crystal & symmetry & method & remark & formation energy [eV per atom] \\
\hline
MgZn3F8 & Immm & LDA & - & -2.8 \\
Co9Ni2Ir & P-62m & PBEsol & - & 0.0 \\
La3BiO3 & C2/m & PBEsol & - & -2.8 \\
CdSnO3 & C2/m, #12 & r²SCAN & doubtful: it includes the strain energy of another functional's geometry & -1.5 \\
HfTaNb & P3m1, #156 & r²SCAN & - & 0.1 \\
Mg3Co2Cu & Cmmm & r2SCAN+rVV10 & - & 0.3 \\
Mg4ZnGa & P4/mmm, #123 & PBEsol & - & -0.1 \\
TaIrNi & Imm2, #44 & r2SCAN+rVV10 & doubtful: it includes the strain energy of another functional's geometry & -0.5 \\
SnGe4 & R3m & MS1 & doubtful: it includes the strain energy of another functional's geometry & 0.1 \\
Sb2SnSe5 & P1 & rev-vdW-DF2 & doubtful: it includes the strain energy of another functional's geometry & -0.2 \\
WGeSi & C2/c, #15 & optB88-vdW & - & 0.1 \\
CaAs2 & P21/m, #11 & rSCAN & doubtful: it includes the strain energy of another functional's geometry & -0.9 \\